First-principles data

Sc at the Σ7 (321)/[1̄11] symmetric tilt GB in bcc Mo, solute on the Mo site 2.3 Å away from the interface plane, boundary area of 0.93 nm² per solute atom by DFT (r2SCAN) (remark: this method missed its lab check) → segregation energy from a substitutional site in bulk Mo (negative if bound) -0.29 eV